Simulation summary

Within rSCAN, Sc2SN (P4/mmm) (remark: doubtful: it includes the strain energy of another functional's geometry) is found to have an energy relative to the composition-weighted average of ScS and ScN in their Fm-3m forms of 321.0 meV per atom.